DFT results

hydrogen interstitial (H_i) in a-In-Ga-Zn-O with In:Ga:Zn = 10:1:1, sample mean / HSE06 + transition-state theory with r²SCAN prefactors (remark: a learned potential made the glass; the activation energy is too high, to judge by measurements) / log₁₀ D_eff (cm² s⁻¹) at 100 °C, accounting for trapping in charge state -1, with the Fermi level at the conduction-band minimum -19.4 / log₁₀ D_eff (cm² s⁻¹) at 200 °C, accounting for trapping in charge state -1, with the Fermi level at the conduction-band minimum -15.6 / log₁₀ D_eff (cm² s⁻¹) at 300 °C, accounting for trapping in charge state -1, with the Fermi level at the conduction-band minimum -13.1 / log₁₀ D_eff (cm² s⁻¹) at 400 °C, accounting for trapping in charge state -1, with the Fermi level at the conduction-band minimum -11.3
hydrogen interstitial (H_i) in a-In-Ga-Zn-O with In:Ga:Zn = 2:1:1, structure 7, 171 atoms per cell / HSE06 + transition-state theory with r²SCAN prefactors (remark: a learned potential made the glass; the activation energy is too high, to judge by measurements) / base-10 logarithm of the defect diffusivity in cm²/s at 100 °C in the +1 charge state -16.3
hydrogen interstitial (H_i) in a-In-Ga-Zn-O with In:Ga:Zn = 3:2:1, sample mean / HSE06 + transition-state theory with r²SCAN prefactors (remark: a learned potential made the glass; the activation energy is too high, to judge by measurements) / base-10 logarithm of the defect diffusivity in cm²/s at 100 °C in the +1 charge state -17.0
oxygen vacancy (V_O) in amorphous InGaZnO4 quenched at 270 K/ps, structure 8, 168 atoms per cell / HSE06 + transition-state theory with r²SCAN prefactors (remark: a learned potential made the glass; not checked against measurements; corrected for the glass's own relaxation) / base-10 logarithm of the defect diffusivity in cm²/s at 100 °C in the +2 charge state -17.2 / base-10 logarithm of the defect diffusivity in cm²/s at 200 °C in the +2 charge state -13.9 / base-10 logarithm of the defect diffusivity in cm²/s at 300 °C in the +2 charge state -11.8 / base-10 logarithm of the defect diffusivity in cm²/s at 400 °C in the +2 charge state -10.4